Computed values

PET-OMat-S (machine-learned potential) predicts that LiPd2FeO4 (space group C2/m, monoclinic) (+2% equibiaxial strain in (010)) has an energy difference ΔE with respect to the unstrained lattice of 7.784 meV atom⁻¹ and a ⟨σ∥⟩ (tension positive) of 5.390 GPa.
PBE+D3(BJ) gives ordered Ge0.5Si0.5O2 (space group C2, monoclinic) (-1.5% uniaxial strain parallel to [001]) an electron effective mass of 0.65 m_e.
DFT-PBE predicts that Pb4C3Ge (space group P-4m2) (at 6 GPa) has a mean density of states in a window of roughly ±0.2 eV centred on EF of 0.151 states/eV per atom.
DFT-PBEsol gives Cu2AsCl (space group P3m1, trigonal) (-1% equibiaxial strain in (0001)) an atomic volume of 16.3 Å³/atom.